{"compound": "bixbyite In2O3", "space_group": "Ia-3", "system": "Li on In's site, charge -2, C2 symmetry", "method": "PBEsol at r2SCAN's lattice", "interatomic distance d_Li–O from the defect Li, averaged over 2 adjacent O atoms [Å]": 2.061}